Simulation summary

1. tantalum in Im-3m, cubic, under uniaxial tension along [111], all other stress components relaxed: r²SCAN (remark: the structure may change to another form before the highest stress; past the first instability in r2SCAN) distance between the Ta-Ta neighbours that the load stretches most (at 22.5% tensile strain) 3.504 Å, distance between the Ta-Ta neighbours that the load stretches most (at 25% tensile strain) 3.576 Å, distance between the Ta-Ta neighbours that the load stretches most (at 27.5% tensile strain) 3.647 Å, distance between the Ta-Ta neighbours that the load stretches most (at 30% tensile strain) 3.719 Å, distance between the Ta-Ta neighbours that the load stretches most (at 32.5% tensile strain) 3.790 Å, distance between the Ta-Ta neighbours that the load stretches most (at 35% tensile strain) 3.862 Å